Simulation summary

a ligand-transfer intermediate in the gas-phase reaction RhCl(CO)2 + BBr3 → RhBr(CO)2 + BBr2Cl (singlet, with both the old and the new bonds) was studied in ωB97X-D3(BJ), where its Rh-Cl distance (bond that the reaction breaks) equals 2.38 Å, its Rh-Cl Mayer bond order (bond that the reaction breaks) equals 0.50, its B-Br distance (bond that the reaction breaks) equals 2.10 Å, its B-Br Mayer bond order (bond that the reaction breaks) equals 0.83, its Rh-Br distance (bond that the reaction forms) equals 2.48 Å and its Rh-Br Mayer bond order (bond that the reaction forms) equals 0.56.